DFT results

formula, symmetry, method, result
cubic intermetallic TiCuAuIn, #216, r²SCAN, n(In 5s) per atom summed over filled states 1.2; occupied In 5s band center relative to the Fermi level -7.07 eV; n(In 5p) per atom summed over filled states 2.9; occupied In 5p band center relative to the Fermi level -3.83 eV
FrK2H3, P-3m1, r²SCAN+rVV10, n(K 3p) per atom summed over filled states 6.0; occupied K 3p band center relative to the valence band maximum -13.22 eV; n(H 1s) per atom summed over filled states 1.6; occupied H 1s band center relative to the valence band maximum -0.67 eV
monoclinic titanium niobium carbide (TiNb5C6), #12, r²SCAN, n(Ti 3d) per atom summed over filled states 2.7; occupied Ti 3d band center relative to the Fermi level -3.81 eV; n(Nb 4d) per atom summed over filled states 3.9; n(C 2p) per atom summed over filled states 3.3; occupied C 2p band center relative to the Fermi level -4.35 eV
rhombohedral Rb3SbO3Se, #161, r²SCAN+rVV10, n(O 2p) per atom summed over filled states 5.1; occupied O 2p band center relative to the valence band maximum -1.34 eV; n(Se 4p) per atom summed over filled states 4.9; occupied Se 4p band center relative to the valence band maximum -0.66 eV